| crystal | space group | case | method | result | experiment |
|---|---|---|---|---|---|
| 4H-SiC | P63mc | W on Si's site, site 2a at 0 0 0 | hybrid DFT (HSE06) | (+/2+) level relative to the valence band maximum 1.01 eV; (+/2+) level's depth below the conduction band minimum 2.13 eV; (0/+) level relative to the valence band maximum 1.66 eV; (0/+) level's depth below the conduction band minimum 1.48 eV; (-/0) level relative to the valence band maximum 3.13 eV; (-/0) level's depth below the conduction band minimum 0.01 eV | SiC (4H, P63mc): defect level below the conduction band = 1.45 eV (for W, deep donor (+/0), approximate optical photoionization threshold, photo-induced absorption threshold) |
| CaCuSSe2Y(0 1 0) | Cmcm, #63 | outermost layer Ca, subsurface 2 Se, from the bulk band edges | DFT (r2SCAN) | ionization potential 3.58 eV | - |